DFT results

r2SCAN+rVV10 with PBEsol's Born charges and ε∞ gives a superlattice of alternating rutile TiO₂ and GeO₂ layers in the (110) orientation (2 and 2 cation planes in turn, stress-free, space group Pmma, the ideal rutile cell's axes a ≤ b, single domain at 0 K and fixed strain) (remark: this method missed its lab check; the soft mode is very sensitive to the pseudopotentials; undoped rutile TiO2 comes out much too soft) an ε_r (E ⊥ layers, between ±1 MV/cm) of 26.3, a P(1 MV/cm) − P(0) normal to the layers of 2.24 μC/cm² and an energy storage density at 1 MV/cm perpendicular to the layers of 1.13 J/cm³.
r2SCAN+rVV10 with PBEsol's Born charges and ε∞ predicts that rs-MgO (16-f.u. supercell, 5 Mg replaced with Be) (one quasi-random cell, stress-free, space group P1, pseudocubic axes a ≤ b ≤ c, single domain at 0 K and fixed strain) (remark: not checked against measurements; r2SCAN+rVV10 misses the rise in permittivity seen in real (Be,Mg)O films) has an effective k value along a over ±1 MV/cm of 14.0, an induced polarization along the a axis at 1 MV/cm for the stiffer field polarity of 1.08 μC/cm², an energy storage density (ESD) at 1 MV/cm in the stiffer of the ±a directions of 0.52 J/cm³, an a-axis polarisation induced by a field of 1 MV/cm in the more polarisable sense of 1.22 μC/cm² and a stored energy density ∫E dP from 0 to 1 MV/cm along a, in the softer sense of 0.63 J/cm³.
DFT (PBEsol) gives (Ca, Ta) co-doped rutile TiO₂ with 1 Ca and 2 Ta on Ti sites in 16 formula units (lowest arrangement found, stress-free, space group P1, the ideal rutile cell's axes a ≤ b, single domain at 0 K and fixed strain) (remark: the same calculation in r2SCAN+rVV10 missed its lab check; the rutile cell can't hold a distortion that may lower it; functionals disagree on how polar it is; the field probably drives it into or near another form; the cell is polar, so this may be a frozen ferroelectric's response; undoped rutile TiO2 comes out much too soft) a large-signal permittivity along c over ±1 MV/cm of 379, a P_ind (1 MV/cm, c axis, stiffer polarity) of 21.05 μC/cm², an electrostatic energy density stored under a c-axis field of 1 MV/cm in the stiffer sense of 9.38 J/cm³, a field-induced polarisation along c at 1 MV/cm, softer sense of 45.87 μC/cm² and a stored energy density W at E = 1 MV/cm (E ∥ c, softer sense) of 24.10 J/cm³.
DFT (PBEsol) predicts that Ruddlesden-Popper Sr3Ti2O7 with 4 Pb for Sr in 2 formula units (lowest arrangement found, stress-free, space group P-1, the ideal Ruddlesden-Popper cell's axes a ≤ b, single domain at 0 K and fixed strain) (remark: the same calculation in r2SCAN+rVV10 missed its lab check; functionals give different space groups) has a large-signal permittivity along c over ±1 MV/cm of 97.2, a ΔP_c at 1 MV/cm of 8.52 μC/cm² and a dielectric energy density at an applied field of 1 MV/cm in the c direction of 4.19 J/cm³.
DFT (PBEsol) gives anatase TiO2 ((001) film at 0% biaxial strain, space group I41/amd, the ideal anatase cell's axes a ≤ b, single domain at 0 K and fixed strain) (remark: the same calculation in r2SCAN+rVV10 missed its lab check) an out-of-plane ε_r between E = −1 and +1 MV/cm of 29.6, a P(1 MV/cm) − P(0) along the film normal of 2.53 μC/cm² and a dielectric energy storage density under a field of 1 MV/cm perpendicular to the film of 1.26 J/cm³.
DFT-LDA predicts that RP-phase Ba₂HfO₄ ((001) film at +2% biaxial strain, space group P42/ncm, the ideal Ruddlesden-Popper cell's axes a ≤ b, single domain at 0 K and fixed strain) (remark: not checked against measurements; functionals give different space groups) has an out-of-plane ε_r between E = −1 and +1 MV/cm of 17.0, a P(1 MV/cm) − P(0) along the film normal of 1.42 μC/cm² and a dielectric energy storage density under a field of 1 MV/cm perpendicular to the film of 0.71 J/cm³.
DFT (PBEsol) gives (Al, Ta) co-doped rutile TiO₂ with 1 Al and 1 Ta on Ti sites in 8 formula units (lowest arrangement found, (001) film at +2% biaxial strain, space group Cm, the ideal rutile cell's axes a ≤ b, single domain at 0 K and fixed strain) (remark: the same calculation in r2SCAN+rVV10 missed its lab check; the cell is polar, so this may be a frozen ferroelectric's response; undoped rutile TiO2 comes out much too soft) an out-of-plane ε_r between E = −1 and +1 MV/cm of 111, an out-of-plane polarization change ΔP_⊥ under a field of 1 MV/cm applied in the stiffer sense of 9.29 μC/cm² and an out-of-plane W_st at 1 MV/cm (stiffer field polarity) of 4.55 J/cm³.
r2SCAN+rVV10 with PBEsol's Born charges and ε∞ gives Ba-substituted perovskite SrTiO₃ (3 Ba on Sr sites per 4 formula units) (lowest arrangement found, (110) film clamped to the lattice of SrRuO3, space group Pmm2, pseudocubic axes a ≤ b, single domain at 0 K and fixed strain) (remark: this method missed its lab check; for one orientation of the dopants; the cell is polar, so this may be a frozen ferroelectric's response; omits the quantum motion that keeps real SrTiO3 non-polar) an out-of-plane ε_r between E = −1 and +1 MV/cm of 47.7, an out-of-plane polarization change ΔP_⊥ under a field of 1 MV/cm applied in the stiffer sense of 3.61 μC/cm² and an out-of-plane W_st at 1 MV/cm (stiffer field polarity) of 1.72 J/cm³.
DFT-LDA gives a superlattice of alternating rutile TiO₂ and ZrO₂ layers in the (100) orientation (3 and 1 cation planes in turn, stress-free, space group P2, the ideal rutile cell's axes, single domain at 0 K and fixed strain) (remark: the same calculation in r2SCAN+rVV10 missed its lab check; the cell is polar, so this may be a frozen ferroelectric's response; undoped rutile TiO2 comes out much too soft) an ε_r (E ⊥ layers, between ±1 MV/cm) of 77.7, a P(1 MV/cm) − P(0) normal to the layers of 6.79 μC/cm² and an energy storage density at 1 MV/cm perpendicular to the layers of 3.44 J/cm³.
DFT-LDA predicts that the 8-formula-unit SrTiO₃ perovskite supercell with 2 La substituted for Sr and 2 Al for Ti (one quasi-random cell, stress-free, space group Amm2, pseudocubic axes a ≤ b ≤ c, single domain at 0 K and fixed strain) (remark: the same calculation in r2SCAN+rVV10 missed its lab check; functionals disagree on whether it's polar; omits the quantum motion that keeps real SrTiO3 non-polar) has an effective k value along a over ±1 MV/cm of 110, an a-axis polarisation induced by a field of 1 MV/cm of 9.69 μC/cm² and a volumetric energy density on charging to 1 MV cm⁻¹ along a of 3.98 J/cm³.
r2SCAN+rVV10 with PBEsol's Born charges and ε∞ predicts that perovskite SrTiO3 ((110) film at +3% biaxial strain, space group Cc, pseudocubic axes a ≤ b, single domain at 0 K and fixed strain) (remark: this method missed its lab check; the field probably drives it into or near another form; the cell is polar, so this may be a frozen ferroelectric's response; omits the quantum motion that keeps real SrTiO3 non-polar) has an out-of-plane ε_r between E = −1 and +1 MV/cm of 246, a P(1 MV/cm) − P(0) along the film normal of 21.70 μC/cm² and a dielectric energy storage density under a field of 1 MV/cm perpendicular to the film of 11.78 J/cm³.
DFT (PBEsol) gives perovskite SrTiO₃ with 1 Al_Ti and 1 Ta_Ti substitutions in 4 formula units (lowest arrangement found, stress-free, space group P4/m, pseudocubic axes a ≤ b ≤ c, single domain at 0 K and fixed strain) (remark: the same calculation in r2SCAN+rVV10 missed its lab check; omits the quantum motion that keeps real SrTiO3 non-polar) a large-signal permittivity along c over ±1 MV/cm of 109, a ΔP_c at 1 MV/cm of 9.60 μC/cm² and a dielectric energy density at an applied field of 1 MV/cm in the c direction of 3.41 J/cm³.
DFT-LDA predicts that a perovskite SrHfO₃ supercell of 8 formula units with 1 Hf replaced by Ca and 1 O removed (lowest arrangement found, stress-free, space group P1, pseudocubic axes a ≤ b ≤ c, single domain at 0 K and fixed strain) (remark: not checked against measurements; the cell is polar, so this may be a frozen ferroelectric's response) has an effective k value along a over ±1 MV/cm of 33.4, an induced polarization along the a axis at 1 MV/cm for the stiffer field polarity of 2.76 μC/cm², an energy storage density (ESD) at 1 MV/cm in the stiffer of the ±a directions of 1.36 J/cm³, an a-axis polarisation induced by a field of 1 MV/cm in the more polarisable sense of 2.98 μC/cm² and a stored energy density ∫E dP from 0 to 1 MV/cm along a, in the softer sense of 1.49 J/cm³.
DFT (PBEsol) predicts that the rutile polymorph of TiO₂ ((001) film strained 25% of the way to the lattice of IrO2, space group P42/mnm, the ideal rutile cell's axes a ≤ b, single domain at 0 K and fixed strain) (remark: the same calculation in r2SCAN+rVV10 missed its lab check; undoped rutile TiO2 comes out much too soft) has an out-of-plane ε_r between E = −1 and +1 MV/cm of 377, a P(1 MV/cm) − P(0) along the film normal of 33.26 μC/cm² and a dielectric energy storage density under a field of 1 MV/cm perpendicular to the film of 12.04 J/cm³.
r2SCAN+rVV10 with PBEsol's Born charges and ε∞ predicts that rocksalt MgO ((001) film clamped to the lattice of TiN, space group I4/mmm, pseudocubic axes a ≤ b, single domain at 0 K and fixed strain) (remark: not checked against measurements; functionals give different space groups; r2SCAN+rVV10 misses the rise in permittivity seen in real (Be,Mg)O films) has an out-of-plane ε_r between E = −1 and +1 MV/cm of 8.72, a P(1 MV/cm) − P(0) along the film normal of 0.68 μC/cm² and a dielectric energy storage density under a field of 1 MV/cm perpendicular to the film of 0.34 J/cm³.
DFT-LDA predicts that Hf-substituted perovskite CaTiO₃ (6 Hf on Ti sites per 8 formula units) (one quasi-random cell, stress-free, space group P1, pseudocubic axes a ≤ b ≤ c, single domain at 0 K and fixed strain) (remark: not checked against measurements; the cell is polar, so this may be a frozen ferroelectric's response; r2SCAN+rVV10 overestimates undoped CaTiO3's permittivity) has an effective k value along a over ±1 MV/cm of 51.9, an induced polarization along the a axis at 1 MV/cm for the stiffer field polarity of 4.48 μC/cm², an energy storage density (ESD) at 1 MV/cm in the stiffer of the ±a directions of 2.21 J/cm³, an a-axis polarisation induced by a field of 1 MV/cm in the more polarisable sense of 4.53 μC/cm² and a stored energy density ∫E dP from 0 to 1 MV/cm along a, in the softer sense of 2.24 J/cm³.